Computed values

Formula & Space group & System & Functional & Remark & Result \\
\hline
TaWSi$_{2}$C$_{4}$ & P3m1, no. 156 & - & HISS & - & N(E) within ~0.2 eV of E$_{F}$ 0.216 states/eV per atom \\
Rb$_{2}$LiIrI$_{4}$Br$_{2}$ & C2/m, no. 12 & - & PET-OMAD-S (machine-learned potential) & - & Γ-point frequency of the computational cell's topmost phonon branch 297.5 cm-1; alloy formation enthalpy from the P$\bar{3}$m1 parent compounds Rb$_{2}$LiIrBr$_{6}$ and Rb$_{2}$LiIrI$_{6}$ 2.830 meV atom⁻¹ \\
ZrSn$_{2}$S$_{4}$Se$_{2}$ & P3m1, no. 156 & -1.5% uniaxial strain along [11-20] & rVV10 & without LO-TO splitting & ω$_{max}$(Γ) 325 cm-1 \\
In$_{4}$Al$_{2}$N$_{5}$Sb & P3m1, no. 156 & - & DFT-PBEsol & doubtful & N(E) within ~0.4 eV of E$_{F}$ 0.157 states/eV per atom \\
Cs$_{2}$KCl$_{3}$ & P$\bar{3}$m1, no. 164 & - & GW (G₀W₀@HSE06) & - & computed E$_{g}$ 7.92 eV \\
GeAlGaO4 & Cc & - & AM05 & doubtful: it includes the strain energy of another functional's geometry & formation energy per atom -1.98 eV/atom \\
Sc2Se2Te & Immm & - & DFT-PBEsol & - & computed E$_{g}$ 0.37 eV \\
Cs$_{2}$MgC$_{2}$O$_{6}$ & R$\bar{3}$m, no. 166 & - & AM05 & - & computed E$_{g}$ 3.95 eV \\
c-Zr3N4 & I-43d & -2% biaxial strain in the (001) plane & DFT-r2SCAN & without LO-TO splitting & ω$_{max}$(Γ) 694 cm-1 \\
Mn$_{2}$Fe$_{2}$Ni & I4mm, no. 107 & +1% uniaxial strain along [001] & DFT-HSE06 & - & net spin moment 3.10 μB per atom \\
Zr$_{6}$NiGa$_{2}$ & P$\bar{6}$2m, no. 189 & - & HSE12 & - & mean atomic volume 19.9 Å³/atom \\
Zr3CN2 & Cm & - & BLYP & - & N(E) within ~0.2 eV of E$_{F}$ 0.574 states/eV per atom \\